First-principles data

Task: estimate the rev-vdW-DF2 result for the NO adsorbate on the mixed molybdenum/nitrogen termination of beta-Mo2N(001).
Answer: shortest bond from adsorbate N to surface Mo 2.03 Å, shortest bond from adsorbate O to surface Mo 2.14 Å and N-O bond length within the adsorbate 1.41 Å

Q: What does rev-vdW-DF2 give for EtNH2 adsorbed on bare Mo(110) (coverage 0.89 per nm², intact)?
A: The shortest bond from adsorbate N to surface Mo is 2.29 Å.